Zn3BN3 (space group P4/mmm)
functional: SevenNet-0 (machine-learned potential)
formation energy: -0.10 eV/atom

ordered Li4Ba0.5Sr0.5B2O6 (space group Cmmm)
functional: PBE
volume: 11.4 Å³/atom